DFT results

Compound & Symmetry & Case & Theory & Remark & Result \\
\hline
ZrO$_2$ (tetragonal, P42/nmc, (100) orientation) between the Ta-terminated (111) faces of two TaN electrodes shorted together & - & 8 cation planes, same lattice as the polar phase, pseudocubic indices, fourfold axis parallel to the film plane along the polar phase's long axis, rock-salt TaN electrodes strained onto the film, abrupt monodomain & r2SCAN+rVV10 & not checked against measurements; an electrode reconstructed & out-of-plane polarization change ΔP$_z$ from cubic fluorite to the film-center structure at zero field 7.2 μC/cm²; electric displacement field at the center of the film 7.7 μC/cm²; out-of-plane strain at the film center relative to bulk with the same in-plane lattice parameters 0.1 % \\
Co(CO)$_4$* → Co(CO)$_3$* + CO* on CO-precovered (3.4 nm⁻²) Co/Si-terminated CoSi(100) & - & cell cross-section 1.17 nm^2 & harmonic transition-state theory on optB88-vdW//rev-vdW-DF2 & the same calculation in rev-vdW-DF2 missed its lab check on clean surfaces' barriers; it may split as it lands; only an estimate, as no saddle converged; may be too fast, as any rise to the separated fragments isn't counted & log10 of the rate constant of the forward reaction in s⁻¹ at 200 °C 13.0; log10 of the rate constant of the forward reaction in s⁻¹ at 300 °C 13.1; log10 of the rate constant of the forward reaction in s⁻¹ at 400 °C 13.1 \\
hydrogen-passivated Si$_{0.5}$Ge$_{0.5}$(100)-2×1 surface with a single H bonded to every dimer atom & - & etch step (*Ge)2(*SiH)Ge• + CH3Cl(g) → (*Ge)2(*SiH)GeCl + CH3(g) (the dangling bond taking Cl from CH3Cl), supercell cross-section 1.22 nm² & r2SCAN+rVV10 & its k-points omit Γ, so the gap may be too wide; one random arrangement of the alloy & slab HOMO energy vs. vacuum before the reaction step -4.99 eV; E$_{LUMO}$ − E$_{vac}$ of the slab before reaction -4.10 eV; E$_{HOMO}$ − E$_{vac}$ of the slab (after the step, any gaseous product desorbed) -5.39 eV \\
surface step TiF$_4$* + H* → TiF$_3$* + HF* on Si-terminated C54-TiSi$_2$(111) with 17.6 H per nm² already adsorbed & - & cell cross-section 1.36 nm^2 & harmonic transition-state theory on rev-vdW-DF2 & this method missed its lab check on clean surfaces' barriers; the surface itself rearranges; the layer has a lower arrangement that the search missed; the barrier may be too high, as the path starts above the reactants' lowest state; the layer rearranges into a higher form than its reference, and a lower one may exist; the search may have missed a lower arrangement of the layer; may include a further rebuilding of the surface; a lower path, on which other bonds change too, may exist; the barrier may be too low, as DFT didn't follow the whole path; may be too fast, as any rise to the separated fragments isn't counted & lg(k$_f$/s⁻¹) at 200 °C, site-normalised, unit coverages -18.3; lg(k$_f$/s⁻¹) at 300 °C, site-normalised, unit coverages -13.1; lg(k$_f$/s⁻¹) at 400 °C, site-normalised, unit coverages -9.4 \\
theta-Al$_2$O$_3$ & - & fluorine-for-oxygen substitution next to hydrogen in an interstitial position, charge -1, spin 1/2, on the O site with 3 Al at a mean 1.83 Å, about C1 symmetry, nucleus: O with 4 Al at 1.80 to 1.97 Å, 1.8 Å from the atom with the most spin & PBEsol on HSE06 geometries & this charge is never the stable one & isotropic part of the ¹⁷O hyperfine tensor -90.4 MHz; ¹⁷O anisotropic HFCC A$_{aniso}$ (A∥ = A$_{iso}$ + 2A_aniso) -5.47 MHz; ¹⁷O quadrupole coupling constant 0.44 MHz; site spin magnetisation (Voronoi-cell integration) 0.050 electrons \\
RuSi & Pm$\bar{3}$m & niobium-for-ruthenium substitution, rich limits from the elemental reference phases or the onset of spontaneous vacancy formation, neglecting secondary compound phases & RPBE on r2SCAN geometries & not checked against measurements; may not be converged with the cell's size & Nb impurity formation energy in the Ru-rich limit, referenced to bulk Nb 0.58 eV; Nb impurity formation energy in the Si-rich limit, referenced to bulk Nb 0.11 eV \\
wurtzite-phase ZnO in which sulfur occupies 8.33% of the anion positions & - & σ = 0, Zn$_{48}$O$_{44}$S$_4$ cell, uniform +P → layered hexagonal → −P switching & LDA & not checked against measurements & energy barrier for polarization reversal 162.5 meV per formula unit; energy difference between the reversed and initial states at fixed dopant positions 0.0 meV per formula unit; P$_{sp}$ (half the switching charge along c) 85.9 μC/cm² \\
fluorinated wurtzite ZnO(10$\bar{1}$0) (F coverage 11.9 nm⁻²) & - & surface Zn atom (bonded to 3 O and 2 F; 1.4 Å below the adsorbate-free surface's top heavy atom) beside intact adsorbed iPrOH, surface concentration Γ = 0.75 nm⁻² & r2SCAN ΔSCF on r2SCAN+rVV10 geometries & its lab check passed, but had no case like this; the surface is metastable, as it has a lower form; a bond of the surface opens & Zn 2p3/2 chemical shift referenced to the substrate's own Zn 2p3/2 line 0.17 eV; initial-state contribution to the Zn 2p3/2 core-level shift relative to the substrate peak -0.52 eV; final-state contribution to the Zn 2p3/2 core-level shift relative to the substrate peak 0.69 eV \\
bare Co(0001) surface & - & surface Co atom (bonded to 9 Co, and to W of the adsorbate; level with the adsorbate-free surface's top heavy atom) beside the adsorbed product of the step WF5* → WF4* + F* (earlier: WF6 dissociates at its bond to F), surface concentration Γ = 1.19 nm⁻² & RPBE ΔSCF on r2SCAN+rVV10 geometries & its lab check passed, but had no case like this; its calibration, in a metal, may not carry over; the product may have lower forms; about the mean of a spin-split line & Co 2p3/2 BE (vs. E$_F$, one-point calibration to experiment) 778.72 eV \\
germanium dangling bond back-bonded to three germanium atoms near the interface of Al$_2$O$_3$ with Ge(001) & - & 0.7 Å into the Ge from interface 1, the upper (001) face of Ge against Al2O3, total charge 0, reaction: Ge-H + H2O → Ge-OH + H2 & r2SCAN & one path at one site in one model; an end point may not be fully relaxed; more than one step, with one saddle converged; the path dips below its start; only H's modes are counted; not checked against measurements & zero-point vibrational energy (ZPVE) correction to the forward barrier height, with H -0.129 eV; ZPE correction to the forward barrier (D) -0.091 eV; zero-point energy correction to the reverse barrier for hydrogen 0.000 eV; ΔZPE‡_rev (D) 0.000 eV; zero-point vibrational energy (ZPVE) correction to the energy of reaction, with H -0.128 eV; ΔE$_{ZPE}$ (reaction, D) -0.091 eV \\
aqueous conversion of [Ru(C2H5O7P2)(OH)(H2O)2] (octahedral, triplet, ligand bound by 1 alcohol O and 2 phosphoryl O, protonated at phosphoryl O ×2) to [Ru(C2H6O7P2)(OH)2(H2O)] (trigonal bipyramidal, singlet, ligand bound by 1 alcohol O and 1 phosphoryl O, protonated at phosphoryl O ×3) & - & balanced by liquid water; ligand, in any protonation state: 1-hydroxyethane-1,1-diphosphonate & LC-ωPBE-D3(BJ)/SMD//B3LYP-D4 with no outer waters & not checked against measurements & change in standard Gibbs free energy at 25 °C 42.2 kJ mol⁻¹ \\
reaction Ru(hfac)2(CO)2* → Ru(CF3C(O)CC(CF3)O)(hfac)(CO)2* + H* on Ru(0001) precovered with 12.6 Si per nm² & - & 1.59 nm² cell, hfac: hexafluoroacetylacetonate & optB88-vdW//rev-vdW-DF2 & the same calculation in rev-vdW-DF2 missed its lab check on clean surfaces' barriers; the layer has a lower arrangement that the search missed; the layer rearranges into a lower form than its reference; the search may have missed a lower arrangement of the layer & transition-state energy relative to the gas-phase reactant -0.69 eV \\
cubic GaP & - & nitrogen-for-phosphorus substitution next to the gallium vacancy, charge -2, spin 1/2, about C1 symmetry, nucleus: Ga with 4 P at 2.34 to 2.38 Å, 2.34 Å from the atom with the most spin & r2SCAN on HSE06 geometries & the isotropic part lacks core polarization; in a test radical the isotropic part was over 25% off the all-electron value & isotropic hf interaction constant a of ⁶⁹Ga -36.9 MHz; ⁶⁹Ga anisotropic hyperfine parameter b (A∥ = a + 2b) 1.05 MHz \\
melt-quenched amorphous InGaZnO$_4$ (quench rate 270 K/ps) & - & Zn atom (bonded to 4 O; 2.76 Å from the defect) at interstitial H (charge -1; as a hydroxyl; nearest metals In at 2.4 Å, In at 2.6 Å, Zn at 2.6 Å, Zn at 2.8 Å and Ga at 2.9 Å) & LAK on r2SCAN geometries & such values missed their lab check; a learned potential made the glass; it may ionize in a larger cell; metals trap two of the electrons, and in HSE06 such forms are almost never as stable as charge +1; includes a lasting rearrangement of the glass & ⁶⁷Zn quadrupolar coupling constant C_Q -28.2 MHz \\
cubic Sc$_2$O$_3$ & Ia$\bar{3}$ & rhenium-for-scandium substitution, substitutional site 8a, coordination number 6 with O ligands, mean bond length at the site 2.12 Å & HSE06 & a charge may not be stable & minimum stable charge q$_{min}$ -2 e \\
an extra Ni atom in amorphous SrTiO3 & - & charge 0, mean over cells & r2SCAN & not checked against measurements; a learned potential made the glass & activation barrier for moving 10 Å from the ground-state site 1.80 eV \\